Simulation summary

According to hybrid DFT (HSE06), MgS₂Zn (Pmn2₁, No. 31) has a calculated band gap of 3.9 eV. According to hybrid DFT (HSE06), MoO₆Sr₄ (R3̄c, No. 167) has a calculated band gap of 1.8 eV. At the r2SCAN+U+rVV10 level, TiSiO3 (C2/m) shows a calculated band gap of 0.9 eV. At the DFT (r2SCAN) level, ThCr2Si2-type Pd₂Sb₂Sr shows a calculated band gap of 0.0 eV. As measured, Pd2Sb2Sr (I4/mmm) has a band gap of 0 eV (ThCr2Si2 type, a metal, no gap). At the hybrid DFT (HSE06) level, F₄NiSn (C2/c, No. 15) shows a calculated band gap of 4.3 eV. According to r2SCANh, Mg4Hg3ZnSi8P16 (I-4) has a calculated band gap of 2.2 eV. According to G0W0 with spin-orbit coupling, HfO₆Si₂ (C2/c, No. 15) has a calculated band gap of 9.0 eV. According to r2SCANh, Ba₁₆Cu₁₅NaO₂₄ (Cm, No. 8) has a calculated band gap of 3.1 eV. According to hybrid DFT (HSE06), Ca2BiVO6 (Cmc21) has a calculated band gap of 4.2 eV. According to hybrid DFT (HSE06), Sc2Zr3O9 (C2/m) has a calculated band gap of 3.5 eV. According to HSEsol, Mg₃SeTe₂ (Cc, No. 9) has a calculated band gap of 3.1 eV. At the HSE06+D3 level, AgGaHg₂Te₄ (I4̄2m, No. 121) shows a calculated band gap of 0.7 eV.